Computed values

compound, space group, case, functional, γ_surf [J/m2]
NaSiP, "P63mc, #186", (0001) facet, r2SCAN+rVV10, 0.7
Sc3HfSi8, "Pmm2, #25", (013) facet, r²SCAN, 1.4
Ho2NiIn, "Cmcm, #63", "(010) facet, NM calculation", r²SCAN, 1.2
Ba2InBi3, "Pnma, #62", (100) facet, r²SCAN, 0.3